Computed values

Within LAK on r²SCAN geometries, Mg-substituted 4H-SiC (P63mc, 6.25% of C atoms replaced, dopant density 3.0×10²¹ cm⁻³) (periodic array of neutral dopants, site beside 4 Si (quasi-cubic), at the undoped r2SCAN lattice, site symmetry 1, no spin-orbit coupling) (remark: not checked against measurements; the structure may be peculiar to so small a cell; another form is close in energy, and other methods may prefer it) is found to have a calculated first moment of the second-lowest in-gap impurity band, measured from the VBM of 2.43 eV, a calculated lower band edge of the next-to-lowest impurity band in the gap, above E_V of 2.25 eV, a calculated top of the second-lowest impurity band in the gap above the valence band edge of 2.60 eV, an occupation of the second-lowest in-gap impurity band of 100 %, a share on Mg of the second-lowest impurity band in the gap of 5 % and a percentage of the second-lowest in-gap impurity band on the neighbors of Mg of 43 %.